Simulation summary

Within DD-PBE0 on HSE06 geometries, the (V$_{Zn}$ + Ga$_{Zn}$) complex in wurtzite zinc oxide (charge 0, spin 1/2, about C1 symmetry, nucleus: Zn with 4 O at 1.97 to 1.98 Å, 3.55 Å from the atom with the most spin) is found to have a quadrupole coupling eQVzz/h of ⁶⁷Zn of -1.13 MHz and a net spin on the atom (in its Voronoi cell) of -0.001 electrons.